Computed values

Hf3Se4 (space group P63/mmc) by r2SCAN+rVV10 => width of the photon-energy interval showing hyperbolic behaviour 0.03 eV, C* value in CIELAB colour space 10, CIE 1976 lightness (L*) 65, a* -2, color coordinate b* -9, lowest of the three principal plasma energies 1.43 eV
9M-barium iridate by r²SCAN => width of the photon-energy interval showing hyperbolic behaviour 0.40 eV, C* value in CIELAB colour space 10, CIE 1976 lightness (L*) 46, a* 8, color coordinate b* -5, lowest of the three principal plasma energies 0.34 eV
Mo2O3N (space group P21) by r²SCAN => width of the photon-energy interval showing hyperbolic behaviour 0.00 eV, C* value in CIELAB colour space 7, CIE 1976 lightness (L*) 62, a* -6, color coordinate b* 3, lowest of the three principal plasma energies 2.47 eV
Nd3GeS2 (space group Immm) by r²SCAN => width of the photon-energy interval showing hyperbolic behaviour 0.00 eV, C* value in CIELAB colour space 2, CIE 1976 lightness (L*) 63, a* 2, color coordinate b* 0.0, lowest of the three principal plasma energies 3.74 eV
Ca2Y6SbSe7 (space group R-3m) by r²SCAN => width of the photon-energy interval showing hyperbolic behaviour 0.29 eV, C* value in CIELAB colour space 12, CIE 1976 lightness (L*) 54, a* 7, color coordinate b* 9, lowest of the three principal plasma energies 0.84 eV
Ti13Co2 (space group P-1) by r²SCAN => width of the photon-energy interval showing hyperbolic behaviour 0.00 eV, C* value in CIELAB colour space 2, CIE 1976 lightness (L*) 80, a* 1, color coordinate b* 2, lowest of the three principal plasma energies 1.48 eV
LiGe (space group I41/amd) by r²SCAN => width of the photon-energy interval showing hyperbolic behaviour 0.00 eV, C* value in CIELAB colour space 1, CIE 1976 lightness (L*) 85, a* 1, color coordinate b* 0.0, lowest of the three principal plasma energies 4.01 eV
rock salt lanthanum monotelluride (space group Fm-3m) by r2SCAN+rVV10 => width of the photon-energy interval showing hyperbolic behaviour 0.00 eV, C* value in CIELAB colour space 23, CIE 1976 lightness (L*) 54, a* 10, color coordinate b* 21, lowest of the three principal plasma energies 5.04 eV